{"compound": "MnAs2O6(10-12) surface", "space_group": "#162", "system": "on: cation", "method": "r2SCAN+U", "H2O adsorption energy (ΔE_ads) at a cationic metal or metalloid center [eV]": -1.06, "NH3 adsorption energy (ΔE_ads) at a cationic metal or metalloid center [eV]": -1.32, "adsorption energy difference (H2O minus NH3) at a metal or metalloid cation site [eV]": 0.25}
{"compound": "brookite (titanium(IV) oxide)", "system": "(210) slab, on: cation", "method": "r2SCAN+U", "H2O adsorption energy (ΔE_ads) at a cationic metal or metalloid center [eV]": -1.20, "NH3 adsorption energy (ΔE_ads) at a cationic metal or metalloid center [eV]": -1.28, "adsorption energy difference (H2O minus NH3) at a metal or metalloid cation site [eV]": 0.09}
{"compound": "GaVO4 (gallium orthovanadate)", "space_group": "#20", "system": "(110) slab, on: cation", "method": "r²SCAN", "H2O adsorption energy (ΔE_ads) at a cationic metal or metalloid center [eV]": -1.24, "NH3 adsorption energy (ΔE_ads) at a cationic metal or metalloid center [eV]": -1.77, "adsorption energy difference (H2O minus NH3) at a metal or metalloid cation site [eV]": 0.53}
{"compound": "Y3WO7", "space_group": "Cmcm", "system": "(011) surface", "method": "r2SCAN+U", "H2O adsorption energy (ΔE_ads) at a cationic metal or metalloid center [eV]": -1.03, "NH3 adsorption energy (ΔE_ads) at a cationic metal or metalloid center [eV]": -0.96, "adsorption energy difference (H2O minus NH3) at a metal or metalloid cation site [eV]": -0.07}
{"compound": "Ti2CaO4(130) surface", "space_group": "#63", "method": "r2SCAN+U", "H2O adsorption energy (ΔE_ads) at a cationic metal or metalloid center [eV]": -0.82, "NH3 adsorption energy (ΔE_ads) at a cationic metal or metalloid center [eV]": -0.74, "adsorption energy difference (H2O minus NH3) at a metal or metalloid cation site [eV]": -0.08}
{"compound": "NiCr2O7 (nickel(II) dichromate)", "space_group": "#205", "system": "(100) slab", "method": "r2SCAN+U", "H2O adsorption energy (ΔE_ads) at a cationic metal or metalloid center [eV]": -0.90, "NH3 adsorption energy (ΔE_ads) at a cationic metal or metalloid center [eV]": -1.36, "adsorption energy difference (H2O minus NH3) at a metal or metalloid cation site [eV]": 0.45}
{"compound": "Sr2CuNi2V3O12", "space_group": "C2/c", "system": "(100) surface, on: cation", "method": "r2SCAN+U", "remark": "with the H2O split", "H2O adsorption energy (ΔE_ads) at a cationic metal or metalloid center [eV]": -2.52, "adsorption energy difference (CO minus H2O) at a metal or metalloid cation site [eV]": 1.35}
{"compound": "LiHgAl3Si3O12", "space_group": "P-1", "system": "(110) surface", "method": "r²SCAN", "remark": "with the H2O split", "H2O adsorption energy (ΔE_ads) at a cationic metal or metalloid center [eV]": -2.32, "adsorption energy difference (H2O minus NH3) at a metal or metalloid cation site [eV]": -0.45}
{"compound": "Mo3Rh2O12(01-12) surface", "space_group": "#148", "system": "on: cation", "method": "r2SCAN+U", "H2O adsorption energy (ΔE_ads) at a cationic metal or metalloid center [eV]": -1.74, "NH3 adsorption energy (ΔE_ads) at a cationic metal or metalloid center [eV]": -2.37, "adsorption energy difference (H2O minus NH3) at a metal or metalloid cation site [eV]": 0.63}
{"compound": "MnHgTeO6(0001) surface", "space_group": "#149", "system": "on: cation", "method": "r2SCAN+U", "H2O adsorption energy (ΔE_ads) at a cationic metal or metalloid center [eV]": -1.09, "NH3 adsorption energy (ΔE_ads) at a cationic metal or metalloid center [eV]": -1.46, "adsorption energy difference (H2O minus NH3) at a metal or metalloid cation site [eV]": 0.37}